Calculated properties

## gaseous IrOBr2, name: dibromooxoiridium
G0W0@ωB97X-D3(BJ)//ωB97X-D3(BJ) results
remark: not checked against measurements
vertical ionization energy from occupied level 13 (counted from the HOMO, degenerate levels as one): 14.2 eV
vertical ionization energy from occupied level 14 (counted from the HOMO, degenerate levels as one): 15.6 eV
vertical ionization energy from occupied level 15 (counted from the HOMO, degenerate levels as one): 15.7 eV
vertical ionization energy from occupied level 16 (counted from the HOMO, degenerate levels as one): 15.7 eV
vertical ionization energy from occupied level 17 (counted from the HOMO, degenerate levels as one): 16.1 eV
vertical ionization energy from occupied level 18 (counted from the HOMO, degenerate levels as one): 24.7 eV

## theta-aluminium oxide (C2/m), vacancy on the O sublattice, O site with 3 Al ligands, mean bond length 1.79 Å, net spin moment 0 μB when the charge is 0 and 1 μB when it is -1
HISS results
remark: such values missed their lab check
spectral width of the emission at T = 0 K (h⁺ capture, initial q = -1): 0.73 eV

## interstitial O near the interface of Al2SiO5 on GaN(0001), 1.3 Å into the amorphous Al2SiO5 from interface 2, the N face, (000-1), of GaN against Al2SiO5, bonded to 2 Al + 1 Si at charge +2, bonded to 3 Al at charge -2
HSE06 results
remark: one site in one model; the glass itself may hold the carrier; the defect moves or rebonds away from this site; this method missed its lab check; includes rebonding
vertical charge transition level above the GaN VBM (charge +1 → 0): 1.24 eV
lattice relaxation energy following the vertical +1 → 0 transition: 1.07 eV
mass-weighted atomic displacement on charge capture or emission, ΔQ (+1/0): 4.3 amu^½ Å

## bare GaAs(110), reaction TiCl4 → TiCl3* + Cl* (dissociative adsorption), 1.35 nm² cell
transition-state theory on r2SCAN+rVV10 results
remark: this method missed its lab check on barriers
common logarithm of the rate constant in s⁻¹ for the adsorbed reactant to cross the barrier at 100 °C: 10.4
common logarithm of the rate constant in s⁻¹ for the adsorbed reactant to cross the barrier at 200 °C: 10.9
common logarithm of the rate constant in s⁻¹ for the adsorbed reactant to cross the barrier at 300 °C: 11.2
common logarithm of the rate constant in s⁻¹ for the adsorbed reactant to cross the barrier at 400 °C: 11.4

## O vacancy near the interface of orthorhombic HfO2(100) on amorphous Al2O3, 3.9 Å into the amorphous Al2O3 from interface 2, at a site bonded to 3 Al, Fermi level at the VBM of orthorhombic HfO2, against O2 molecules
HSE06 results
remark: one site in one model; not checked against measurements
E_form(q = +1): 2.91 eV
E_form(q = 0): 6.38 eV

## CH3C* dissociation into CH3* and C* on the Al-terminated NiAl(100) surface
RPBE//rev-vdW-DF2 results
activation energy from the adsorbed reactant: 1.63 eV

## CHC on Ir(100), 1.19 nm² surface supercell
r2SCAN+rVV10//rev-vdW-DF2 results
remark: the surface itself rearranges; a forced packing, past saturation
ΔEf per adsorbate at 10.1 nm^-2 vs. CH4(g) and H2(g), mean: 3.18 eV

## OH-terminated β-Ga2O3(010) with 5.8 terminal and 5.8 bridging hydroxyls per nm², surface Ga atom (bonded to 5 O, and to F of the adsorbate; 1.9 Å below the adsorbate-free surface's top heavy atom; Ga-O 1.88 to 2.07 Å, Ga-adsorbate F 2.14 Å) beside intact adsorbed MoF6, surface coverage 0.73 nm⁻²
r2SCAN ΔSCF on r2SCAN+rVV10 geometries results
remark: its lab check passed, but had no case like this; its calibration, in a metal, may not carry over; at best metastable, as a reacted form is lower; a bond of the surface opens
Ga 2p3/2 core-level binding energy (CLBE, from the surface's pre-adsorption vacuum level, aligned to one measured peak): 1122.59 eV

## transition state of boron in-diffusion at the (100) surface of copper, B areal density 1.7 nm⁻², path endpoints: lowest-energy subsurface sites ≤ 2.15 Å and 2.15–4.3 Å deep
rev-vdW-DF2 results
remark: a whole plane shifted sideways, so it may depend on the slab's size
maximum displacement of the host atoms: 0.82 angstrom
elastic strain energy stored in the host lattice: 1.32 eV

## diamond-cubic germanium (Fd-3m), substitutional Ru atom, at the measured lattice, charge -1, spin 1/2, about C3v symmetry, nucleus: Ge with 4 Ge at 2.44 to 2.45 Å, 10.16 Å from the atom with the most spin, mean of 3 alike
r2SCAN on HSE06 geometries results
remark: sensitive to the k-mesh; the isotropic part lacks core polarization
isotropic hyperfine coupling A_iso of the ⁷³Ge nucleus: -11.0 MHz
uniaxial part (A∥ − A_iso)/2 of the Ge-73 hyperfine tensor: -0.32 MHz

## vapor-phase conversion of WHF5 and AlH3 into WH2F4 and AlH2F by exchange of ligands
ωB97X-D3(BJ) results
ΔSr(T = 298 K, P = 1 bar): 4.5 J/(mol K)
vibrational zero-point term in ΔrH: 7.7 kJ mol⁻¹

## amorphous In-Ga-Zn oxide (In:Ga:Zn = 3:2:1), In atom (with a share of the trapped electrons; neighbours O at 2.12, 2.12, 2.17 and 2.45 Å; nearest metal In at 2.90 Å; 1.69 Å from the defect) at an O vacancy with one H 2.8 Å away (charge -1; as H on metal; the missing O was bonded to 4 In; the metals nearest to the vacant site are In at 1.7 Å, In at 2.0 Å, In at 2.2 Å, In at 2.4 Å and Ga at 3.4 Å)
LAK ΔSCF on r2SCAN geometries results
remark: not checked against measurements; a learned potential made the glass; it may ionize in a larger cell; metals trap two of the electrons, and in HSE06 such forms are almost never as stable as charge +1; without the cell's charged background, about 0.2 eV higher per unit of positive charge
In 3d XPS binding energy shift vs. the mean over In atoms in the defect-free film: -0.72 eV

## the reaction SiH* → H* + Si* on Si-terminated Mo3Si(110) precovered with 8.9 C per nm², 1.35 nm² cell
harmonic transition-state theory on rev-vdW-DF2 results
remark: this method missed its lab check on clean surfaces' barriers; the surface itself rearranges; the layer rearranges into a higher form than its reference, and a lower one may exist; an adsorbed atom has sunk below the surface; an adsorbed state may be short-lived; the barrier may be far too high, as the path may not begin at the reactant's lowest pose; may include a further rebuilding of the surface
log10 of the reverse rate constant in s⁻¹ at 300 °C, per site at unit coverages: 3.3

## zinc-blende boron nitride, Mg at the B position complexed with a vacancy on the B sublattice, charge -1, spin 1/2, about C1 symmetry, nucleus: N with 4 B at 1.56 to 1.58 Å, 2.43 Å from the atom with the most spin
r2SCAN on HSE06 geometries results
remark: the ground state is unsure
¹⁴N quadrupole coupling constant e²qQ/h: 0.17 MHz
Voronoi spin population of the atom: 0.042 electrons

## the reaction SiH2I2* → SiHI2* + H* on Ru/Si-terminated CsCl-type RuSi(110) precovered with 5.1 I per nm², 0.97 nm² cell
RPBE//rev-vdW-DF2 results
remark: not checked against measurements; the layer rearranges into a higher form than its reference, and a lower one may exist
reaction energy E_rxn, non-interacting separate adsorbates: 0.28 eV

## bare Cu2O(111), O atom (in C2F3O2; bonded to C; accepting an H bond from O) of reacted CF3COOH (split into C2F3O2 (on Cu) and H (on O)), coverage 0.81 per nm²
HSE06 ΔSCF on r2SCAN+rVV10 geometries results
remark: not checked against measurements; another termination may be more stable; the surface is metastable, as it has a lower form; includes a rearrangement of the slab; other products may be lower; less sure, as electrons probably drifted into a level that the hole pulls down
O 1s binding energy shift relative to O bonded to C in gas-phase CF3COOH: -2.44 eV